First-principles data

compound; symmetry; case; theory; result
Ta36B24F; P4/m, no. 83; no spin; DFT-r2SCAN; V/N 12.5 Å³/atom
Ta5Al3C; P6_3/mcm, no. 193; -; DFT-r2SCAN; "shear elastic modulus 132 GPa; modulus of elasticity in tension 323 GPa"
Y2Zr2N3; Cm, no. 8; -; DFT-r2SCAN; "mean surface energy of the equilibrium morphology 1.35 J/m2; percentage of total facet area from the dominant form in the equilibrium morphology 65.7 %; flatness of the equilibrium crystal habit 1.03; degree of elongation of the equilibrium particle shape 1.07; Wulff crystal sphericity 0.83; E_f of a 5 nm nanoparticle -1.463 eV atom⁻¹"
Ni5Ge; Cmme; -; DFT-r2SCAN; V/N 10.9 Å³/atom
NbB3; C2/c, no. 15; -; r²SCAN+rVV10; "degree of elongation of the equilibrium particle shape 1.04; flatness of the equilibrium crystal habit 1.57; percentage of total facet area from the dominant form in the equilibrium morphology 27 %; mean surface energy of the equilibrium morphology 2.33 J/m2; E_f of a 5 nm nanoparticle -0.362 eV atom⁻¹; Wulff crystal sphericity 0.89"
Pt9Ag17Cd; R3m, no. 160; no spin; DFT-r2SCAN; "D_calc 13.89 g/cm3; cohesive energy E_c 3.81 eV atom⁻¹; electronic density of states at the Fermi level N(E_F) 0.365 per eV per atom"
Y2CS; P63/mmc; (10-12) surface; DFT-r2SCAN; specific surface energy 1.34 J/m2
La2ZnSnO6; P21/c; -; DFT-HSE06; V/N 13.1 Å³/atom